DFT results

rev-vdW-DF2//r2SCAN+rVV10 run on a-HfO2 slab with 6.7 surface OH per nm², reaction [C4H10O3Si]H* + Hf(NMe2)4 → [C4H10O3Si]Hf(NMe2)3* + HNMe2 (Hf(NMe2)4 = tetrakis(dimethylamido)hafnium) at a full inhibitor layer of butyltrihydroxysilane (bound by Si(nBu)(OH)3 + OH* → SiC4H11O3* + H2O; 4.2 per nm²), less one molecule per cell,, slab cell with a surface area of 1.19 nm² (remark: not checked against measurements; one patch of a glass that a learned potential made; the reference layer relaxed to a lower form) finished: transition-state energy relative to the separated reactants = -0.65 eV, energy barrier with respect to the adsorbed state = 0.23 eV, reaction energy before product desorption, relative to the separated reactants = -1.64 eV, energy of the separated products relative to the separated reactants = -1.13 eV
RPBE//r2SCAN+rVV10 run on TiN(111), with a full layer of O in the places of the next N, and H on one O in three, carrying the product of O-H* + Ru(EtCp)2 → O-Ru(EtCp)* + EtCpH, H2 adsorbed, 0.93 nm² cell (remark: not checked against measurements; the precursor's own reaction is doubtful; the reference surface relaxed to a lower form) finished: adsorption energy of the intact molecule, negative when bound = 0.00 eV